DFT results

Li$_{8}$NbO$_{6}$ (P$\bar{1}$) was studied in r2SCAN, where its hole effective mass at 45 degrees from the direction perpendicular to the ab plane equals 8.8 m_e and its hole effective mass m$_{h}$* at 26° from the b* axis equals 16 m_e.
Within r²SCAN+U, Sr3Fe2O8 (R-3m) is found to have a hole effective mass in the ab plane of 18 m_e and an effective mass of holes in the c direction of 1.2 m_e.
C3H10NI (P21/m) was studied in r²SCAN+rVV10, where its hole effective mass along b equals 2.6 m_e, its m$_{h}$* normal to the bc plane equals 13 m_e and its effective mass of holes in the c direction equals 36 m_e.
Within r²SCAN+rVV10, HgC$_{4}$N$_{3}$H$_{5}$Cl$_{2}$ (P2$_{1}$/m) is found to have a hole effective mass along b of 0.79 m_e, a hole effective mass along a direction 21° from [101] of 3.5 m_e and a hole effective mass along a direction 13° from [10$\bar{1}$] of 6.3 m_e.
Within r2SCAN, Cs$_{2}$ZnO$_{2}$ (P2$_{1}$/c) is found to have a hole effective mass along a direction 7° from [10$\bar{1}$] of 10 m_e, a hole effective mass along a direction 23° from [101] of 16 m_e and a hole effective mass along b of 26 m_e.
InCrVCl6 (P312) was studied in r²SCAN+U+rVV10, where its hole effective mass in the ab plane equals 3.6 m_e and its effective mass of holes in the c direction equals 0.82 m_e.
Within r²SCAN+rVV10, Tl2InGaTe4 (I-42m) is found to have a hole effective mass in the ab plane of 0.32 m_e and an effective mass of holes in the c direction of 2.1 m_e.
Rb$_{2}$HfF$_{6}$ (P$\bar{3}$m1) was studied in r2SCAN, where its hole effective mass in the ab plane equals 21 m_e and its effective mass of holes in the c direction equals 8.3 m_e.
Within r²SCAN+rVV10, Ga$_{2}$Se$_{3}$ (C2/m) is found to have a hole effective mass along b of 0.23 m_e and a hole eff. mass (2° from c) of 7.7 m_e.
CsLi6NbO6 (R-3m) was studied in r2SCAN, where its hole effective mass in the ab plane equals 1.6 m_e and its effective mass of holes in the c direction equals 4.1 m_e.
Within r²SCAN+U, RbFe(SeO$_{3}$)(SeO$_{4}$) (R$\bar{3}$m) is found to have a hole effective mass in the ab plane of 4.1 m_e and an effective mass of holes in the c direction of 42 m_e.
LaErS$_{3}$ (P2$_{1}$/m) was studied in r2SCAN, where its hole effective mass at 16° from the normal to the bc plane equals 0.44 m_e, its hole effective mass along b equals 1.1 m_e and its hole eff. mass (16° from c) equals 1.6 m_e.